First-principles data

r²SCAN+rVV10 shifted to the HSE06 gap run on Ag2Hg7P8I6 (C2/m, No. 12) finished: direct absorption coefficient at 589 nm = 8.2 per μm
r²SCAN+rVV10 shifted to the HSE06 gap run on OsOCl2 (Immm, No. 71) finished: direct absorption coefficient at 589 nm = 99 per μm
r²SCAN+rVV10 shifted to the HSE06 gap run on Ba3Sr3Sb2As4 (P-62m) finished: direct absorption coefficient at 589 nm = 16 per μm
r²SCAN+rVV10 shifted to the HSE06 gap run on RbHg2TcBr8 (P-1, No. 2) finished: direct absorption coefficient at 589 nm = 4.3 per μm
r²SCAN+rVV10 shifted to the HSE06 gap run on NpI2Cl3 (Imm2, No. 44) finished: direct absorption coefficient at 589 nm = 15 per μm
r²SCAN+rVV10 shifted to the HSE06 gap run on CsBiCdTe3 (Cmcm, No. 63) finished: direct absorption coefficient at 589 nm = 26 per μm
r²SCAN+rVV10 shifted to the HSE06 gap run on RbAg2ThCl8 (P-1) finished: direct absorption coefficient at 589 nm = 5.0 per μm
r²SCAN+rVV10 shifted to the HSE06 gap run on CsNpSe2 (P63/mmc) finished: direct absorption coefficient at 589 nm = 12 per μm
r²SCAN+rVV10 shifted to the HSE06 gap run on Cs2PtI2Cl4 (I4/mmm, No. 139) finished: direct absorption coefficient at 589 nm = 25 per μm
r²SCAN+U shifted to the HSE06 gap run on Mn2Ti2O7 (C2/m) finished: direct absorption coefficient at 589 nm = 7.6 per μm
r²SCAN shifted to the HSE06 gap run on Na3Th(CO3)4 (R32, No. 155) finished: direct absorption coefficient at 589 nm = 12 per μm
r²SCAN+rVV10 shifted to the HSE06 gap run on Ag2PbPuCl8 (P-1, No. 2) finished: direct absorption coefficient at 589 nm = 20 per μm
r²SCAN+U shifted to the HSE06 gap run on CsNaFeO3 (Cmcm, No. 63) finished: direct absorption coefficient at 589 nm = 8.1 per μm
r²SCAN shifted to the HSE06 gap run on BaPdO(AsO4) (C2/c, No. 15) finished: direct absorption coefficient at 589 nm = 37 per μm
r²SCAN shifted to the HSE06 gap run on K3Sr2TcO6 (C2/m, No. 12) finished: direct absorption coefficient at 589 nm = 0.26 per μm
r²SCAN+rVV10 shifted to the HSE06 gap run on Rb2ZnBiH (P2_1/m, No. 11) finished: direct absorption coefficient at 589 nm = 8.1 per μm
r²SCAN shifted to the HSE06 gap run on Ca2(O2)F5 (Cmmm, No. 65) finished: direct absorption coefficient at 589 nm = 19 per μm, photovoltaic efficiency limit of a 0.5 μm film from direct optical transitions = 22.3 %
r²SCAN+rVV10 shifted to the HSE06 gap run on CsIBr6 (C2/m, No. 12) finished: direct absorption coefficient at 589 nm = 30 per μm
r²SCAN shifted to the HSE06 gap run on Na2PdC2 (P-3m1, No. 164) finished: direct absorption coefficient at 589 nm = 7.8 per μm
r²SCAN+rVV10 shifted to the HSE06 gap run on C10H4Cl2N4S4 (P2_1/c, No. 14) finished: direct absorption coefficient at 589 nm = 3.1 per μm
r²SCAN shifted to the HSE06 gap run on Li3Ru2O6 (C2/m, No. 12) finished: direct absorption coefficient at 589 nm = 15 per μm
r²SCAN+rVV10 shifted to the HSE06 gap run on Cs8P2S (Immm, No. 71) finished: direct absorption coefficient at 589 nm = 25 per μm
r²SCAN shifted to the HSE06 gap run on LiNpSe2 (R-3m) finished: direct absorption coefficient at 589 nm = 20 per μm
r²SCAN+U shifted to the HSE06 gap run on Zn2NiV3O8 (C2, No. 5) finished: direct absorption coefficient at 589 nm = 11 per μm
r²SCAN+rVV10 shifted to the HSE06 gap run on KAuI3 (P2_1/c, No. 14) finished: direct absorption coefficient at 589 nm = 24 per μm
r²SCAN+U shifted to the HSE06 gap run on Ba2Ti6O13 (C2/m) finished: direct absorption coefficient at 589 nm = 9.8 per μm, photovoltaic efficiency limit of a 0.5 μm film from direct optical transitions = 29.5 %
r²SCAN+rVV10 shifted to the HSE06 gap run on NpTe2Br2 (C2/m, No. 12) finished: direct absorption coefficient at 589 nm = 22 per μm
r²SCAN+rVV10 shifted to the HSE06 gap run on Cs2PbSn2Se4 (C2/m) finished: direct absorption coefficient at 589 nm = 19 per μm
r²SCAN shifted to the HSE06 gap run on LiAgPuO4 (Imma) finished: direct absorption coefficient at 589 nm = 29 per μm
r²SCAN shifted to the HSE06 gap run on Na3PtO4 (P2/c, No. 13) finished: direct absorption coefficient at 589 nm = 16 per μm
r²SCAN+rVV10 shifted to the HSE06 gap run on SrSe2 (C2/c, No. 15) finished: direct absorption coefficient at 589 nm = 22 per μm
r²SCAN shifted to the HSE06 gap run on K2YNb6Cl18 (R-3, No. 148) finished: direct absorption coefficient at 589 nm = 6.6 per μm